Simulation summary

PBE0-D3(BJ) gives gaseous Ni(iPr-dad)2 (iPr-dad: 1,4-diisopropyl-1,4-diazabutadiene) an energy of the broken-symmetry triplet relative to the broken-symmetry singlet of 22.8 kJ/mol.